At the rev-vdW-DF2 level, the decomposition of surface-bound MoOBr3 to surface-bound MoBr3 and O on Mo(110) already carrying 8.0 O adatoms per nm² (1.12 nm² surface supercell) (remark: this method missed its lab check on clean surfaces' barriers; the layer rearranges into a higher form than its reference, and a lower one may exist; the barrier may be far too high, as the top wasn't joined to the reactant; no saddle, as the path falls straight to the products) shows an energy of the proposed path's top above the adsorbed reactant of 0.55 eV.
At the r2SCAN+rVV10 level, a freestanding (011)-oriented monoclinic Hf0.5Zr0.5O2 (P21/c) thin film with a thickness of 8 cation layers (alternating Hf/Zr layers, coverage of 4 H2O per 38 Å² surface cell on each side) (remark: this method missed its lab check) shows a surface energy (mean of both faces, relative to the crystal and free H2O at 0 K) of -0.53 J/m² and an energy change from the bare film (per H2O taken up, negative if favorable) of -1.419 eV.
According to transition-state theory on rev-vdW-DF2//r2SCAN+rVV10, the reaction Ru(tmm)(CO)3 → C7H5O3Ru* + H* (by C-H scission; Ru(tmm)(CO)3 = tricarbonyl(trimethylenemethane)ruthenium) at a full inhibitor layer of butanal (bound by butanal → C4H7O* + ½ H2; 3.8 per nm²), less one molecule per cell, on clean Ru(0001) (A = 1.57 nm², P = 10 Pa) (remark: not checked against measurements; an unconfirmed saddle; assumes that the H is carried off; the inhibitors move aside, over an unknown barrier; with estimated vibrations) has a log10 of the net rate per site in s⁻¹, ignoring competing reactions (150 °C) of -0.9, a log10 of the net rate per site in s⁻¹, ignoring competing reactions (250 °C) of -1.0 and a log10 of the net rate per site in s⁻¹, ignoring competing reactions (350 °C) of -1.0.
According to r2SCAN, an O atom (bonded to 1 Ga and 2 Zn at 1.80 to 1.93 Å) in a-InGaZnO4 (cooling rate 270 K/ps) (quenched, defect-free, sample ID 7) (remark: such values missed their lab check; a learned potential made the glass) has a quadrupole coupling C_Q of ¹⁷O of 5.57 MHz and a field-gradient asymmetry η of 0.38.
At the rev-vdW-DF2 level, W_i (intralayer) in free-standing monolayer 2H-WTe2 shows a most stable charge with Fermi level in mid gap of 0.00 e.
At the PBE0-D3(BJ) level, gaseous GaMe2(SiMe3) shows a dipole moment of 0.34 D, a HOMO energy of -6.39 eV, a theoretical HOMO-LUMO gap of 5.22 eV, a zero-point energy of 477.5 kJ/mol, a standard entropy at 298 K of 510 J/(mol K) and a harmonic wavenumber of the strongest infrared band of 867 cm-1.
At the HSE06 on r2SCAN+rVV10 geometries level, polar orthorhombic (Pca21) Hf0.5Zr0.5O2 with Sr on 3.12% of the cation sites and compensating vacancies on 1.56% of the O sites ((111) film at +3% biaxial strain, one quasi-random Zr16Hf15SrO63 cell) (remark: not checked against measurements) shows a theoretical band gap (counting any defect levels) of 5.17 eV.
According to ωB97M-V/SMD//B3LYP-D4 with no outer waters, [Al(HO2)(OH)(H2O)4]⁺ dissolved in water (octahedral, singlet, ligand bound by 1 O, protonated at O; ligand, in any protonation state: peroxide) has a Wiberg bond order from Al to the ligand's O of 0.49, a Wiberg bond order from Al to hydroxide of 0.58, a lowest Wiberg bond order from Al to water of 0.32 and a highest Wiberg bond order from Al to water of 0.34.
According to r2SCAN+rVV10//rev-vdW-DF2, the reaction Ti(C2H5)CpCl2* → Ti(C2H4)CpCl2* + H* on Al-terminated γ-TiAl(110) (remark: the same calculation in rev-vdW-DF2 missed its lab check; the energy of spin polarization is rev-vdW-DF2's; the barrier may be too low, as DFT didn't follow the whole path; the barrier may be far too high, as the path may not begin at the reactant's lowest pose; the slab's lower magnetic state isn't used) has an activation barrier from the adsorbed reactant of 1.06 eV.
According to r2SCAN+rVV10, free-standing 2H-WS2 monolayer with an adsorbed Sb atom (remark: such values missed their lab check) has a transition level above valence band (+1/0) of 0.47 eV, a transition level below conduction band (+1/0) of 1.50 eV, a transition level relative to the vacuum level (+1/0) of -5.48 eV, a transition level above valence band (0/-1) of 2.21 eV, a transition level below conduction band (0/-1) of -0.23 eV and a transition level relative to the vacuum level (0/-1) of -3.74 eV.
According to r2SCAN on r2SCAN+rVV10 geometries, a Ta atom (bonded to 5 N, and to 2 Rh of the surface) of intact adsorbed Ta(NMe2)5 on clean Rh(111) (θ = 1.01 nm⁻²) (remark: at best metastable, as a reacted form is lower) has a Bader charge of Ta (ground state) of 2.35 e, a Bader charge of Ta (with the core hole, counting its charge) of 1.90 e and an adsorbate's gain of Bader electrons with the core hole (which overstates the charge transfer) of 1.09.
At the scalar-relativistic Hartree-Fock level, an isolated system of one neutral gallium atom and one neutral silver atom (lowest state found, referenced to the free atoms) (remark: not checked against measurements) shows an interaction energy (2.2 Å apart) of 0.374 eV.
According to HISS, an O vacancy with added N near the interface of amorphous Al2O3 on bixbyite In2O3(001) (5.2 Å into the amorphous Al2O3 from interface 1) (remark: one site in one model; not checked against measurements) has a binding energy (positive if bound) relative to a free N atom (charge 0 before and after) of 6.77 eV.
According to RPBE//r2SCAN+rVV10, the reaction Hf(acac)2* + F* + Sn(acac)2(g) → Hf(acac)3* + SnF(acac)(g) at a top Hf atom (originally bonded to 5 F and 1 O) on amorphous HfO2 with 6.7 F per nm² (1.19 nm² cell) (remark: not checked against measurements; a state may be metastable; crowded by its periodic images; one patch of a glass that a learned potential made; the surface is metastable, as it has a lower form) has a reaction energy of the ligand's uptake of 0.80 eV.
According to PBE0-D3(BJ), the gas-phase reaction GeH3(NMe2) → GeH2 + HNMe2 (remark: not checked against measurements) has an activation enthalpy at 298 K (one step) of 204.9 kJ/mol and an activation entropy at 298 K and 1 bar (one step) of 2 J/(mol K).
At the ωB97M-V/SMD//B3LYP-D4 level, the reaction in which aqueous peracetic acid oxidizes the germanium–hydrogen bond of the Ge(SiH3)2(OH)-H cluster model for SiGe (one-step oxidation pathway at c_etchant = 1 M, model with 3 additional explicit H₂O) (remark: this method missed its lab check; B3LYP-D4 and ωB97M-V disagree, so the saddle may be misplaced; probably too high, as this functional overestimates saddles with a long O-O bond; ωB97M-V's barriers for Ge and SiGe are far above those from measured etch rates) shows a gas-phase electronic part of the Gibbs energy barrier at 25 °C of 81.3 kJ/mol, a continuum solvation part of the Gibbs energy barrier at 25 °C of -2.6 kJ/mol, a zero-point part of the Gibbs energy barrier at 25 °C of -2.8 kJ/mol, a thermal enthalpy part of the Gibbs energy barrier at 25 °C of 1.5 kJ/mol and an entropic (-TΔS) part of the Gibbs energy barrier at 25 °C of 49.2 kJ/mol.
At the LAK on r2SCAN geometries level, an In atom (bonded to 5 O; 3.57 Å from the defect) at interstitial H (charge -1; as H on metal; nearest metals Ga at 1.5 Å, Ga at 2.3 Å, Zn at 2.5 Å, Zn at 3.0 Å and Ga at 3.1 Å) in amorphous 1:1:4 indium-gallium-zinc oxide (remark: such values missed their lab check, which had only other elements; a learned potential made the glass; usually not the lowest form at this charge) shows a quadrupole coupling C_Q of ¹¹⁵In of -224 MHz.
According to HSE06 on r2SCAN geometries, an O atom (bonded to 2 In and 1 Ga; 2.73 Å from the defect) at an O vacancy (charge +2; the missing O was bonded to 1 In and 3 Ga; nearest metals In at 2.0 Å, Ga at 2.3 Å, Ga at 2.5 Å, Ga at 2.6 Å and Ga at 2.9 Å) in amorphous In-Ga-O with In:Ga = 1:1 (remark: such values missed their lab check; a learned potential made the glass; the sign means little, as η is near 1) has a quadrupole coupling C_Q of ¹⁷O of 4.80 MHz.
At the ωB97M-V//r2SCAN+rVV10 level, the reaction HfCp2Cl2 → Hf(C5H5)2Cl* + Cl* (HfCp2Cl2 = dichlorobis(cyclopentadienyl)hafnium) on amorphous Al2O3 with 7.2 OH/nm² (1.11 nm² surface unit cell) (remark: r2SCAN+rVV10 missed its lab check on barriers; one patch of a glass that a learned potential made; the slab has a lower form) shows an activation barrier (from the adsorbed state) of 0.25 eV and a transition-state energy (relative to the separated reactants) of -1.28 eV.
At the scalar-relativistic LDA level, an isolated system of one neutral oxygen atom and one neutral ruthenium atom (lowest state found, referenced to the free atoms) (remark: not checked against measurements) shows an interaction energy (0.15 Å apart) of 11489.9 eV, an interaction energy (0.2 Å apart) of 6720.1 eV, an interaction energy (0.25 Å apart) of 4195.7 eV, an interaction energy (0.3 Å apart) of 2731.2 eV, an interaction energy (0.35 Å apart) of 1852.7 eV and an interaction energy (0.4 Å apart) of 1306.3 eV.
According to r2SCAN + a Boltzmann size-effect model, Ti2InC MAX phase (single-crystalline, (10-10) top surface, I ∥ [-12-10], specularity parameter p = 0 at all surfaces) (remark: not checked against measurements; its bulk resistivity comes from a calculation that missed its lab check) has a thin-film resistivity at 295 K (5 nm thick) of 29.3 μΩ cm, a thin-film resistivity at 295 K (10 nm thick) of 18.9 μΩ cm and a thin-film resistivity at 295 K (20 nm thick) of 13.4 μΩ cm.
According to r2SCAN on HSE06 geometries, Se on Si's site in diamond cubic Si (Fd-3m) (charge +1, spin 1/2, about Td symmetry, nucleus: Si with 3 Si at 2.34 Å and 1 Se at 2.53 Å, with the most spin, mean of 4 alike) (remark: the isotropic part lacks core polarization) has an isotropic ²⁹Si hyperfine coupling a of -32.5 MHz and an axial ²⁹Si hyperfine coupling b (A∥ = a + 2b) of -13.0 MHz.
At the RPBE on r2SCAN geometries level, the (111) coherent twin boundary in Cu (#225) (remark: not checked against measurements) shows a fault energy of 19.8 mJ/m².
At the transition-state theory on HSE06-D3(BJ)//r2SCAN+rVV10 level, the reaction [C5H13O2Si]* + Ru(dmbd)(CO)3 → [C5H13O2Si]Ru(dmbd)(CO)2* + CO (Ru(dmbd)(CO)3 = tricarbonyl(2,3-dimethylbutadiene)ruthenium) at a full inhibitor layer of trimethoxy(propyl)silane (bound by Si(nPr)(OMe)3 + H* → SiC5H13O2* + CH4O; 2.8 per nm²), less one molecule per cell, on amorphous SiO2 with 4.1 OH/nm² (A = 1.45 nm², P = 10 Pa) (remark: not checked against measurements; an unconfirmed saddle; one patch of a glass that a learned potential made; the slab has a lower form; with estimated vibrations) shows a log10 of the net rate per site in s⁻¹, ignoring competing reactions (150 °C) of -19.3, a log10 of the net rate per site in s⁻¹, ignoring competing reactions (250 °C) of -16.3 and a log10 of the net rate per site in s⁻¹, ignoring competing reactions (350 °C) of -14.2.
At the r2SCAN level, oxygen vacancy in amorphous In–Ga–O (In:Ga = 3:1) (180-atom supercell, sample 8, EF at the CBM, referenced to ½O2) (remark: a learned potential made the glass; not checked against measurements; corrected for the glass's own relaxation) shows a formation energy at the most stable site (charge +2) of 1.11 eV.
According to LDA on PBEsol geometries, randomly distributed H interstitials in RuAl (#221) (6.1 defects per 100 lattice sites) has a density of states at the Fermi level of 0.71 states/(eV atom).
According to HSE06 ΔSCF on r2SCAN+rVV10 geometries, a Se atom (bonded to 2 Si) of gaseous bis(trimethylsilyl)selenium (Se(SiMe3)2) (molecule in vacuo) (remark: its lab check passed, but lacked some of these elements; its calibration, in a metal, may not carry over) has a core-level Se 3d5/2 binding energy (from the vacuum level, calibrated to one measured line) of 59.90 eV.
According to LDA, a cell of 16 MgO formula units in the NaCl structure with 2 Be substituting for Mg (one quasi-random cell, (111) film clamped to the lattice of TiN, space group P1, pseudocubic axes a ≤ b ≤ c, single domain at 0 K and fixed strain) (remark: the same calculation in r2SCAN+rVV10 missed its lab check; r2SCAN+rVV10 misses the rise in permittivity seen in real (Be,Mg)O films) has a lowest principal static permittivity of 9.40, a middle principal static permittivity of 10.1 and a highest principal static permittivity of 10.5.
At the PBEsol on HSE06 geometries level, a Si interstitial in β-Si3N4 (#176) (charge -1, spin 1/2, about Cs symmetry, nucleus: N with 3 Si at 1.74 to 1.76 Å, 2.89 Å from the atom with the most spin) shows an isotropic ¹⁴N hyperfine coupling a of -0.71 MHz, an axial ¹⁴N hyperfine coupling b (A∥ = a + 2b) of -0.09 MHz, a quadrupole coupling eQVzz/h of ¹⁴N of -2.50 MHz and a net spin on the atom (in its Voronoi cell) of -0.001 electrons.
At the r2SCAN ΔSCF on r2SCAN+rVV10 geometries level, a C atom (bonded to 3 H and C) of intact adsorbed acetic acid on clean Al(111) (θ = 0.91 nm⁻²) (remark: its lab check passed, but had no case like this) shows a core-level C 1s binding energy (from the Fermi level, calibrated to one measured line) of 285.11 eV.
According to scalar-relativistic PBE0, an isolated system of one neutral osmium atom and one neutral platinum atom (lowest state found, referenced to the free atoms) (remark: not checked against measurements) has an interaction energy (0.45 Å apart) of 7769.3 eV, an interaction energy (0.5 Å apart) of 5427.1 eV, an interaction energy (0.6 Å apart) of 2765.8 eV, an interaction energy (0.7 Å apart) of 1523.2 eV, an interaction energy (0.8 Å apart) of 874.1 eV and an interaction energy (0.9 Å apart) of 515.3 eV.
At the PBEsol + Boltzmann transport level, MgIn (P4/mmm) (remark: the same calculation in r2SCAN missed its lab check) shows a phonon-limited resistivity at 295 K (along a) of 4.79 μΩ cm, a phonon-limited resistivity at 295 K (along c) of 5.97 μΩ cm and a phonon-limited resistivity at 295 K (averaged over directions) of 5.13 μΩ cm.